Computed values

With rev-vdW-DF2, we obtain for the Ru_Ti defect 0.4 Å beneath the Si/Ti-terminated (210) surface of TiSi (axes b < c < a) a Ru z-coordinate relative to the top atoms of the clean slab (positive towards vacuum) of -0.68 Å, an off-centre displacement of the ruthenium atom of 0.26 Å, a minimum Ru–Si interatomic distance of 2.31 Å, a minimum Ru–Ti interatomic distance of 2.78 Å, a net Bader charge of Ru of -0.81 e and a maximal displacement magnitude among host atoms of 0.15 Å.

Calculations on one ruthenium atom incorporated on the silicon sublattice of ScSi at 5.4 Å below the scandium-terminated (010) face (axes c < a < b) with rev-vdW-DF2 (remark: run without spin, though it may be magnetic) yield a Ru z-coordinate relative to the top atoms of the clean slab (positive towards vacuum) of -5.31 Å, an off-centre displacement of the ruthenium atom of 0.08 Å, a minimum Ru–Si interatomic distance of 2.48 Å, a minimum Ru–Sc interatomic distance of 2.66 Å, a net Bader charge of Ru of -1.83 e and a maximal displacement magnitude among host atoms of 0.06 Å.

Calculations on TiN(100) with one Ti at 2.2 Å depth replaced by Ru with rev-vdW-DF2 yield a Ru z-coordinate relative to the top atoms of the clean slab (positive towards vacuum) of -2.04 Å, an off-centre displacement of the ruthenium atom of 0.16 Å, a minimum Ru–N interatomic distance of 2.13 Å, a minimum Ru–Ti interatomic distance of 2.82 Å, a net Bader charge of Ru of 0.81 e and a maximal displacement magnitude among host atoms of 0.20 Å.